DFT results

[r2SCAN+rVV10] Cl6KRb [P2/m]: average volume per atom = 27 A^3/atom
[DFT (r2SCAN)] AtLiMg2O6 [R3]: average volume per atom = 11 A^3/atom